Sb4S2TeSeI4 (space group Pm) ((2+2) SL) was studied in PBE+D3(BJ), where its mean interatomic distance between selenium and its 3 nearest neighbouring atoms equals 2.748 Å and its mean interatomic distance between tellurium and its 3 nearest neighbouring atoms equals 2.915 Å.

SnTaSe2S2 (space group Pm) ((1+1) SL) was studied in PBE+D3(BJ), where its mean interatomic distance between selenium and its 3 nearest neighbouring atoms equals 2.676 Å and its mean interatomic distance between sulfur and its 3 nearest neighbouring atoms equals 2.563 Å.